At the LAK on r2SCAN geometries level, an O atom (bonded to 2 In and 1 Zn at 2.02 to 2.12 Å) in amorphous In-Zn-O with In:Zn = 1:2 (no defects, quench #6) (remark: such values missed their lab check; a learned potential made the glass) shows a quadrupole coupling C_Q of ¹⁷O of 4.15 MHz. According to DFT (r2SCAN), an O atom (bonded to 3 In; to 2 In and 1 Ga without the defect; 3.46 Å from the defect) at an O vacancy (charge +2; the missing O was bonded to 1 In and 2 Ga; nearest metals Ga at 1.9 Å, Ga at 2.1 Å, In at 2.1 Å, In at 3.3 Å and Ga at 3.5 Å) in a-In–Ga–Zn–O with cation ratio In:Ga:Zn = 3:2:1 (remark: such values missed their lab check; a learned potential made the glass; includes a lasting rearrangement of the glass) has a quadrupole coupling C_Q of ¹⁷O of 5.84 MHz and a field-gradient asymmetry η of 0.73. According to DFT (r2SCAN), an O atom (bonded to 3 In and 1 Zn; 2.61 Å from the defect) at an O vacancy holding two H (charge 0; as one H on metal and a hydroxyl; the missing O was bonded to 3 In; nearest metals In at 2.0 Å, In at 2.2 Å, In at 2.3 Å, Zn at 3.0 Å and In at 3.2 Å) in amorphous InGaZnO4 (remark: such values missed their lab check; a learned potential made the glass; includes a lasting rearrangement of the glass) has a quadrupole coupling C_Q of ¹⁷O of 1.72 MHz and a field-gradient asymmetry η of 0.78. According to LAK on r2SCAN geometries, an O atom (bonded to 4 Zn; 3.16 Å from the defect) at an O vacancy holding two H (charge +2; as one H on metal and a hydroxyl; the missing O was bonded to 4 Zn; nearest metals Zn at 1.9 Å, Zn at 2.0 Å, Zn at 2.4 Å, Zn at 2.7 Å and Zn at 3.5 Å) in amorphous Ga-Zn-O with Ga:Zn = 1:5 (remark: such values missed their lab check; a learned potential made the glass) has a quadrupole coupling C_Q of ¹⁷O of 1.97 MHz. According to LAK on r2SCAN geometries, an O atom (bonded to 2 In, 1 Ga and 1 Zn; 3.39 Å from the defect) at an O vacancy with one H 3.2 Å away (charge -1; as H on metal; the missing O was bonded to 1 In, 1 Ga and 2 Zn; the metals nearest to the vacant site are Ga at 1.5 Å, In at 1.9 Å, Zn at 2.2 Å, In at 3.0 Å and In at 3.6 Å) in a-In–Ga–Zn–O with cation ratio In:Ga:Zn = 2:1:2 (remark: such values missed their lab check; a learned potential made the glass; metals trap two of the electrons, and in HSE06 such forms are almost never as stable as charge +1) has a quadrupole coupling C_Q of ¹⁷O of -1.47 MHz. At the HSE06 on r2SCAN geometries level, an O atom (bonded to 4 In; 2.60 Å from the defect) at an O vacancy holding two H (charge +2; as one H on metal and a hydroxyl; the missing O was bonded to 4 In; nearest metals In at 2.1 Å, In at 2.2 Å, In at 2.5 Å, In at 2.6 Å and Ga at 3.6 Å) in amorphous In-Ga oxide (In:Ga = 2:1) (remark: such values missed their lab check; a learned potential made the glass) shows a quadrupole coupling C_Q of ¹⁷O of 4.06 MHz. At the HSE06 on r2SCAN geometries level, an O atom (bonded to 3 Ga; 3.91 Å from the defect) at interstitial H (charge -1; as a hydroxyl; nearest metals Ga at 2.4 Å, Ga at 2.6 Å, Ga at 3.0 Å, Ga at 3.4 Å and Ga at 3.4 Å) in amorphous-phase Ga2O3 (remark: such values missed their lab check; a learned potential made the glass; metals trap two of the electrons; includes a lasting rearrangement of the glass) shows a quadrupole coupling C_Q of ¹⁷O of 5.52 MHz. According to DFT (r2SCAN), an O atom (neighbours Ga at 1.89 Å (which has 4 O), Ga at 1.92 Å (4 O), Ga at 1.94 Å (4 O); 2.19 Å from the defect) at an O vacancy (charge +2; the missing O was bonded to 3 Ga; nearest metals Ga at 1.7 Å, Ga at 1.9 Å, Ga at 2.5 Å, Ga at 3.3 Å and Zn at 3.3 Å) in amorphous Ga-Zn-O with Ga:Zn = 2:1 (remark: such values missed their lab check; a learned potential made the glass; includes a lasting rearrangement of the glass) has a quadrupole coupling C_Q of ¹⁷O of 6.18 MHz and a field-gradient asymmetry η of 0.34. According to LAK on r2SCAN geometries, an O atom (bonded to 1 In and 3 Ga; 3.56 Å from the defect) at an O vacancy holding one H (charge -1; as H on metal; the missing O was bonded to 1 In and 2 Ga; nearest metals Ga at 1.7 Å, Ga at 1.9 Å, In at 2.2 Å, In at 3.2 Å and Ga at 3.5 Å) in amorphous In-Ga-O with In:Ga = 1:2 (remark: such values missed their lab check; a learned potential made the glass; the structure isn't a minimum in HSE06; metals trap two of the electrons, and in HSE06 such forms are almost never as stable as charge +1) has a quadrupole coupling C_Q of ¹⁷O of 4.01 MHz. According to HSE06 on r2SCAN geometries, an O atom (bonded to 3 In and 1 Zn; 3.69 Å from the defect) at interstitial H (charge +1; as a hydroxyl; nearest metals In at 2.6 Å, In at 2.6 Å, In at 2.9 Å, In at 3.4 Å and In at 3.5 Å) in amorphous In-Zn oxide (In:Zn = 2:1) (remark: such values missed their lab check; a learned potential made the glass) has a quadrupole coupling C_Q of ¹⁷O of -1.63 MHz. According to LAK on r2SCAN geometries, an O atom (bonded to 1 Ga and 3 Zn; 3.16 Å from the defect) at interstitial H (charge +1; as a hydroxyl; nearest metals Zn at 2.5 Å, Ga at 2.5 Å, Ga at 2.5 Å, Ga at 2.6 Å and Zn at 2.8 Å) in amorphous Ga-Zn-O with Ga:Zn = 1:1 (remark: such values missed their lab check; a learned potential made the glass; includes a lasting rearrangement of the glass; the sign means little, as η is near 1) has a quadrupole coupling C_Q of ¹⁷O of -3.20 MHz. At the r2SCAN with semicore states level, an O atom (bonded to 3 In at 2.05 to 2.13 Å) in a-In–Ga–Zn–O with cation ratio In:Ga:Zn = 2:3:1 (no defects, quench #5) (remark: such values missed their lab check; a learned potential made the glass) shows a quadrupole coupling C_Q of ¹⁷O of 5.12 MHz. At the DFT (r2SCAN) level, an O atom (bonded to 1 In, 1 Ga and 2 Zn; 2.53 Å from the defect) at interstitial H (charge -1; as H on metal; nearest metals Ga at 1.6 Å, Zn at 1.8 Å, In at 2.5 Å, Zn at 2.7 Å and Ga at 3.1 Å) in a-In–Ga–Zn–O with cation ratio In:Ga:Zn = 4:1:1 (remark: such values missed their lab check; a learned potential made the glass; usually not the lowest form at this charge; includes a lasting rearrangement of the glass) shows a quadrupole coupling C_Q of ¹⁷O of -3.54 MHz and a field-gradient asymmetry η of 0.81. According to LAK on r2SCAN geometries, an O atom (bonded to 3 Ga at 1.81 to 2.04 Å) in amorphous In-Ga-Zn oxide (In:Ga:Zn = 1:4:1) (defect-free, quenched sample 7) (remark: such values missed their lab check; a learned potential made the glass) has a quadrupole coupling C_Q of ¹⁷O of -4.77 MHz. According to DFT (r2SCAN), an O atom (bonded to 3 Ga; 3.65 Å from the defect) at an O vacancy holding one H (charge -1; as H on metal; the missing O was bonded to 3 Ga; nearest metals Ga at 1.6 Å, Ga at 1.7 Å, Ga at 2.2 Å, Ga at 3.2 Å and Ga at 3.3 Å) in amorphous Ga-Zn-O with Ga:Zn = 5:1 (remark: such values missed their lab check; a learned potential made the glass; metals trap two of the electrons) has a quadrupole coupling C_Q of ¹⁷O of 5.80 MHz and a field-gradient asymmetry η of 0.42. At the DFT (r2SCAN) level, an O atom (bonded to 2 Ga and 1 Zn; 3.84 Å from the defect) at interstitial H (charge +1; as a hydroxyl; nearest metals Zn at 2.3 Å, Zn at 2.4 Å, Ga at 2.5 Å, Zn at 2.8 Å and Zn at 3.0 Å) in amorphous Ga-Zn-O with Ga:Zn = 1:2 (remark: such values missed their lab check; a learned potential made the glass) shows a quadrupole coupling C_Q of ¹⁷O of 5.16 MHz and a field-gradient asymmetry η of 0.29. At the LAK on r2SCAN geometries level, an O atom (bonded to 1 In and 3 Ga; 2.75 Å from the defect) at interstitial H (charge -1; as H on metal; nearest metals Ga at 1.5 Å, Ga at 2.7 Å, Ga at 2.8 Å, Ga at 2.9 Å and Ga at 3.1 Å) in amorphous In-Ga-O with In:Ga = 1:5 (remark: such values missed their lab check; a learned potential made the glass; usually not the lowest form at this charge) shows a quadrupole coupling C_Q of ¹⁷O of 2.74 MHz. At the LAK on r2SCAN geometries level, an O atom (bonded to 1 In and 4 Zn; 3.61 Å from the defect) at an O vacancy (charge 0; the missing O was bonded to 2 In and 2 Zn; nearest metals In at 1.2 Å, Zn at 2.0 Å, In at 2.5 Å, Zn at 2.7 Å and Zn at 3.6 Å) in amorphous In-Zn-O with In:Zn = 1:5 (remark: such values missed their lab check; a learned potential made the glass) shows a quadrupole coupling C_Q of ¹⁷O of 2.69 MHz. At the LAK on r2SCAN geometries level, an O atom (bonded to 4 In; 2.77 Å from the defect) at interstitial H (charge -1; as H on metal; nearest metals In at 1.7 Å, In at 2.2 Å, In at 2.6 Å, In at 2.8 Å and In at 2.9 Å) in amorphous-phase In2O3 (remark: such values missed their lab check; a learned potential made the glass; usually not the lowest form at this charge) shows a quadrupole coupling C_Q of ¹⁷O of -1.60 MHz. At the LAK on r2SCAN geometries level, an O atom (bonded to 3 In and 1 Zn at 2.11 to 2.18 Å) in a-In–Ga–Zn–O with cation ratio In:Ga:Zn = 3:1:1 (no defects, quench #8) (remark: such values missed their lab check; a learned potential made the glass) shows a quadrupole coupling C_Q of ¹⁷O of 1.36 MHz. At the HSE06 on r2SCAN geometries level, an O atom (bonded to 2 In, 1 Ga and 1 Zn; 3.29 Å from the defect) at an O vacancy holding one H (charge +1; as H on metal; the missing O was bonded to 3 In and 1 Ga; nearest metals Ga at 1.8 Å, In at 2.2 Å, In at 2.5 Å, In at 2.8 Å and In at 3.6 Å) in a-In–Ga–Zn–O with cation ratio In:Ga:Zn = 10:1:1 (remark: such values missed their lab check; a learned potential made the glass; the structure isn't a minimum in HSE06) shows a quadrupole coupling C_Q of ¹⁷O of 2.12 MHz. According to HSE06 on r2SCAN geometries, an O atom (bonded to 1 In and 2 Ga; 2.91 Å from the defect) at an O vacancy (charge 0; the missing O was bonded to 1 In and 3 Ga; nearest metals Ga at 1.4 Å, In at 2.0 Å, Ga at 2.3 Å, Ga at 2.6 Å and Ga at 3.5 Å) in a-In–Ga–Zn–O with cation ratio In:Ga:Zn = 1:2:1 (remark: such values missed their lab check; a learned potential made the glass) has a quadrupole coupling C_Q of ¹⁷O of 4.56 MHz. According to DFT (r2SCAN), an O atom (neighbours Ga at 1.85 Å (which has 4 O), Ga at 1.92 Å (4 O), In at 2.10 Å (6 O); 2.37 Å from the defect) at interstitial H (charge -1; as H on metal; nearest metals Ga at 1.7 Å, Zn at 1.8 Å, Zn at 2.3 Å, Ga at 2.4 Å and Ga at 3.5 Å) in amorphous In-Ga-Zn oxide (In:Ga:Zn = 1:1:2) (remark: such values missed their lab check; a learned potential made the glass; usually not the lowest form at this charge) has a quadrupole coupling C_Q of ¹⁷O of 5.26 MHz and a field-gradient asymmetry η of 0.41. At the HSE06 on r2SCAN geometries level, an O atom (neighbours Zn at 1.90 Å (which has 4 O), Zn at 2.01 Å (4 O), Zn at 2.03 Å (4 O), In at 2.29 Å (5 O); 3.36 Å from the defect) at an O vacancy (charge +2; the missing O was bonded to 2 In and 2 Zn; nearest metals In at 2.1 Å, Zn at 2.4 Å, In at 2.6 Å, Zn at 2.8 Å and Zn at 2.8 Å) in a-In–Ga–Zn–O with cation ratio In:Ga:Zn = 5:1:3 (remark: such values missed their lab check; a learned potential made the glass; includes a lasting rearrangement of the glass) shows a quadrupole coupling C_Q of ¹⁷O of 4.51 MHz and a field-gradient asymmetry η of 0.64. According to HSE06 on r2SCAN geometries, an O atom (neighbours In at 2.03 Å (which has 4 O), In at 2.11 Å (5 O), In at 2.13 Å (6 O); 3.08 Å from the defect) at an O vacancy (charge +2; the missing O was bonded to 2 In and 1 Ga; nearest metals Ga at 2.0 Å, In at 2.5 Å, In at 3.0 Å, In at 3.2 Å and Ga at 3.4 Å) in amorphous In-Ga-O with In:Ga = 3:1 (remark: such values missed their lab check; a learned potential made the glass; includes a lasting rearrangement of the glass; the sign means little, as η is near 1) has a quadrupole coupling C_Q of ¹⁷O of 3.59 MHz and a field-gradient asymmetry η of 0.91. At the LAK on r2SCAN geometries level, an O atom (bonded to 1 In and 3 Zn; 2.87 Å from the defect) at an O vacancy with one H 3.4 Å away (charge -1; as H on metal; the missing O was bonded to 3 In and 1 Zn; the metals nearest to the vacant site are In at 1.7 Å, Zn at 2.0 Å, Zn at 2.2 Å, Zn at 2.7 Å and Zn at 3.0 Å) in amorphous In-Zn-O with In:Zn = 1:3 (remark: such values missed their lab check; a learned potential made the glass; it may ionize in a larger cell; metals trap two of the electrons, and in HSE06 such forms are almost never as stable as charge +1) shows a quadrupole coupling C_Q of ¹⁷O of 0.82 MHz. According to LAK on r2SCAN geometries, an O atom (bonded to 3 In and 1 Zn at 2.00 to 2.22 Å) in amorphous In-Zn-O with In:Zn = 5:1 (no defects, quench #7) (remark: such values missed their lab check; a learned potential made the glass) has a quadrupole coupling C_Q of ¹⁷O of 1.40 MHz.